Simulation summary

We ran r2SCAN on a Si atom occupying a Ge lattice site in La2Ni4GeP3 (P-4m2) (site fraction 1/4) and found that its ΔE_sub is -0.31 eV.

When a neutral Cs-on-Sr antisite in cesium strontium fluoride (P4/mbm) (pure-element reservoirs, 40-atom supercell) is calculated with SevenNet-0 (machine-learned potential) (remark: doubtful), the defect formation enthalpy ΔHf is 5.93 eV.

We ran HSE06 on the BaCuGa2(001) surface (Cmcm) (7.1 Å thick) and found that its calculated electronic band gap is 0.00 eV.

When Pb5CdS6 (C2/m) is calculated with r2SCAN (remark: doubtful), the CBM effective mass is 0.22 mₑ.